Simulation summary

crystal & case & method & remark & result \\
\hline
Pnma Rh2Si(010) roughened by 0.5 monolayer of its own atoms on random lattice sites & mean of 2 samples, 80 Å² surface cell & r2SCAN + Boltzmann transport & this method missed its lab check on pure metals; a wider cell would probably scatter more & diffuse scattering fraction 1 - p (0 for specular scattering) 0.696; surface-scattering contribution to the resistivity–thickness product per surface, thick-film limit, averaged over current directions 16.35 μΩ cm nm; Δρ·d per surface, thick-film limit, I ∥ [100] 21.77 μΩ cm nm; Δρ·d per surface, thick-film limit, I ∥ [001] 10.93 μΩ cm nm \\
Si-terminated MnP-type NiSi(001) with one adsorbed Cl atom per cell & cut with its top layer 0.59 Å above the next (Ni) layer, 103 Å² surface cell & r2SCAN + Boltzmann transport & this method missed its lab check on pure metals; the bare face reconstructs in this cell & diffuse scattering fraction 1 - p (0 for specular scattering) 0.453; surface-scattering contribution to the resistivity–thickness product per surface, thick-film limit, averaged over current directions 8.01 μΩ cm nm; Δρ·d per surface, thick-film limit, I ∥ [010] 9.39 μΩ cm nm; Δρ·d per surface, thick-film limit, I ∥ [100] 6.60 μΩ cm nm; σ_diff per defect 2.8 Å²; surface-defect resistivity increase times thickness, referred to the clean surface, per 1 nm⁻² of defects 0.49 μΩ cm nm \\
C adsorbed on fluorite-type AuAl2(110) (one atom per surface cell) & surface cell area 153 Å² & r2SCAN + Boltzmann transport & this method missed its lab check on pure metals; the bare face reconstructs in this cell & diffuse scattering fraction 1 - p (0 for specular scattering) 0.757; surface-scattering contribution to the resistivity–thickness product per surface, thick-film limit, averaged over current directions 13.45 μΩ cm nm; Δρ·d per surface, thick-film limit, I ∥ [1-10] 14.23 μΩ cm nm; Δρ·d per surface, thick-film limit, I ∥ [001] 12.68 μΩ cm nm; σ_diff per defect 72.5 Å²; surface-defect resistivity increase times thickness, referred to the clean surface, per 1 nm⁻² of defects 12.88 μΩ cm nm \\
bcc Mo(110) with a flat, clean surface & primitive surface cell & PBEsol + Boltzmann transport & the same calculation in r2SCAN missed its lab check & diffuse scattering fraction 1 - p (0 for specular scattering) 0.106; surface-scattering contribution to the resistivity–thickness product per surface, thick-film limit, averaged over current directions 1.08 μΩ cm nm; Δρ·d per surface, thick-film limit, I ∥ [001] 1.33 μΩ cm nm; Δρ·d per surface, thick-film limit, I ∥ [1-10] 0.84 μΩ cm nm; pre-relaxation diffuseness 1 - p of electron scattering (0 if perfectly specular) 0.111; excess resistivity × film thickness per surface, thick-film limit, assuming completely diffuse surface scattering 10.25 μΩ cm nm \\
atomically smooth, adsorbate-free Al-terminated Ru2Al3(001) with the Os2Al3 structure & (Ru) subsurface layer 1.51 Å below the top layer as cut, p(1×1) cell & PBEsol + Boltzmann transport & the same calculation in r2SCAN missed its lab check on pure metals & diffuse scattering fraction 1 - p (0 for specular scattering) 0.004; thickness-normalised excess resistivity Δρ·d for one surface of a thick film 0.06 μΩ cm nm; pre-relaxation diffuseness 1 - p of electron scattering (0 if perfectly specular) 0.003; excess resistivity × film thickness per surface, thick-film limit, assuming completely diffuse surface scattering 16.84 μΩ cm nm \\
CsCl-type IrAl(110) with one adsorbed Si atom per cell & 101 Å² surface cell & PBEsol + Boltzmann transport & the same calculation in r2SCAN missed its lab check on pure metals; a wider cell would probably scatter more & diffuse scattering fraction 1 - p (0 for specular scattering) 0.309; surface-scattering contribution to the resistivity–thickness product per surface, thick-film limit, averaged over current directions 12.60 μΩ cm nm; Δρ·d per surface, thick-film limit, I ∥ [001] 7.21 μΩ cm nm; Δρ·d per surface, thick-film limit, I ∥ [1-10] 17.82 μΩ cm nm; σ_diff per defect 7.7 Å²; surface-defect resistivity increase times thickness, referred to the clean surface, per 1 nm⁻² of defects 3.13 μΩ cm nm \\
O/Ru(10-10) (hcp Ru) at 16.3 O atoms/nm² after random deposition and annealing & mean of 2 samples, cut with its top layer 0.78 Å above the next, 92 Å² surface cell & LAK + Boltzmann transport & the same calculation in r2SCAN missed its lab check & diffuse scattering fraction 1 - p (0 for specular scattering) 0.777; surface-scattering contribution to the resistivity–thickness product per surface, thick-film limit, averaged over current directions 5.26 μΩ cm nm; Δρ·d per surface, thick-film limit, I ∥ [1-210] 7.04 μΩ cm nm; Δρ·d per surface, thick-film limit, I ∥ [0001] 3.47 μΩ cm nm \\
C40 NbSi2(0001) with a flat, clean surface & p(1×1) cell & r2SCAN + Boltzmann transport & this method missed its lab check on pure metals & diffuse scattering fraction 1 - p (0 for specular scattering) 0.139; surface-scattering contribution to the resistivity–thickness product per surface, thick-film limit, averaged over current directions 4.07 μΩ cm nm; surface-scattering resistivity × thickness per surface of a thick film, for transport along the more conductive of two perpendicular surface axes 3.39 μΩ cm nm; thick-film (ρ − ρ_bulk)·d per surface for current along the more resistive of two perpendicular in-plane axes 4.75 μΩ cm nm; pre-relaxation diffuseness 1 - p of electron scattering (0 if perfectly specular) 0.149; excess resistivity × film thickness per surface, thick-film limit, assuming completely diffuse surface scattering 29.39 μΩ cm nm \\
P-3m1 Pt2Al3(01-12) with 8.0 O atoms per nm², deposited at random and annealed & averaged over 2 configurations, surface cell area 151 Å² & r2SCAN + Boltzmann transport & this method missed its lab check on pure metals & diffuse scattering fraction 1 - p (0 for specular scattering) 0.858; surface-scattering contribution to the resistivity–thickness product per surface, thick-film limit, averaged over current directions 24.78 μΩ cm nm; Δρ·d per surface, thick-film limit, I ∥ [2-1-10] 19.79 μΩ cm nm; Δρ·d per surface, thick-film limit, I ∥ [01-1-1] 29.77 μΩ cm nm \\
fcc Cu(111) with one substitutional Si atom per cell in its top layer & 89 Å² surface cell & LAK + Boltzmann transport & the same calculation in r2SCAN missed its lab check & diffuse scattering fraction 1 - p (0 for specular scattering) 0.458; thickness-normalised excess resistivity Δρ·d for one surface of a thick film 5.38 μΩ cm nm; σ_diff per defect 22.6 Å²; surface-defect resistivity increase times thickness, referred to the clean surface, per 1 nm⁻² of defects 2.66 μΩ cm nm \\
CsCl-type ScAl(110) surface with an annealed, randomly deposited O coverage of 7.8 nm⁻² & averaged over 2 configurations, surface cell area 128 Å² & r2SCAN + Boltzmann transport & this method missed its lab check on pure metals; the bare face reconstructs in this cell & diffuse scattering fraction 1 - p (0 for specular scattering) 0.544; surface-scattering contribution to the resistivity–thickness product per surface, thick-film limit, averaged over current directions 20.50 μΩ cm nm; Δρ·d per surface, thick-film limit, I ∥ [001] 20.17 μΩ cm nm; Δρ·d per surface, thick-film limit, I ∥ [1-10] 20.82 μΩ cm nm \\
P21/m AuAl(010) with one adsorbed N atom per cell & 160 Å² surface cell, cell with β = 92° & LAK + Boltzmann transport & the same calculation in r2SCAN missed its lab check on pure metals; includes a change of the whole surface's reconstruction; a wider cell would probably scatter more & diffuse scattering fraction 1 - p (0 for specular scattering) 0.503; surface-scattering contribution to the resistivity–thickness product per surface, thick-film limit, averaged over current directions 10.25 μΩ cm nm; Δρ·d per surface, thick-film limit, I ∥ [100] 11.77 μΩ cm nm; added resistivity times thickness per surface of a thick film (current perpendicular to [100]) 8.63 μΩ cm nm; σ_diff per defect 43.0 Å²; surface-defect resistivity increase times thickness, referred to the clean surface, per 1 nm⁻² of defects 8.78 μΩ cm nm \\
S adatom on fcc Ir(100), one per surface cell & surface cell area 118 Å² & LAK + Boltzmann transport & the same calculation in r2SCAN missed its lab check & diffuse scattering fraction 1 - p (0 for specular scattering) 0.450; thickness-normalised excess resistivity Δρ·d for one surface of a thick film 3.38 μΩ cm nm; σ_diff per defect 21.7 Å²; surface-defect resistivity increase times thickness, referred to the clean surface, per 1 nm⁻² of defects 1.63 μΩ cm nm \\
fcc Rh(110) with a flat, clean surface & primitive surface cell & PBEsol + Boltzmann transport & the same calculation in r2SCAN missed its lab check & diffuse scattering fraction 1 - p (0 for specular scattering) 0.512; surface-scattering contribution to the resistivity–thickness product per surface, thick-film limit, averaged over current directions 3.07 μΩ cm nm; Δρ·d per surface, thick-film limit, I ∥ [1-10] 2.23 μΩ cm nm; Δρ·d per surface, thick-film limit, I ∥ [001] 3.90 μΩ cm nm; pre-relaxation diffuseness 1 - p of electron scattering (0 if perfectly specular) 0.556; excess resistivity × film thickness per surface, thick-film limit, assuming completely diffuse surface scattering 6.00 μΩ cm nm \\
Al-terminated CsCl-type NiAl(100) with one adsorbed N atom per cell & 131 Å² surface cell & r2SCAN + Boltzmann transport & this method missed its lab check on pure metals & diffuse scattering fraction 1 - p (0 for specular scattering) 0.388; thickness-normalised excess resistivity Δρ·d for one surface of a thick film 4.41 μΩ cm nm; σ_diff per defect 48.0 Å²; surface-defect resistivity increase times thickness, referred to the clean surface, per 1 nm⁻² of defects 5.46 μΩ cm nm \\
atomically smooth, adsorbate-free Ta-terminated Ta2Si(110) with the CuAl2 structure & (Si) subsurface layer 0.75 Å below the top layer as cut, p(1×1) cell & PBEsol + SOC + Boltzmann transport & the same calculation in r2SCAN missed its lab check on pure metals; a lower electronic state was found but not used & diffuse scattering fraction 1 - p (0 for specular scattering) 0.174; surface-scattering contribution to the resistivity–thickness product per surface, thick-film limit, averaged over current directions 7.32 μΩ cm nm; Δρ·d per surface, thick-film limit, I ∥ [001] 6.17 μΩ cm nm; Δρ·d per surface, thick-film limit, I ∥ [1-10] 8.47 μΩ cm nm; pre-relaxation diffuseness 1 - p of electron scattering (0 if perfectly specular) 0.207; excess resistivity × film thickness per surface, thick-film limit, assuming completely diffuse surface scattering 42.09 μΩ cm nm \\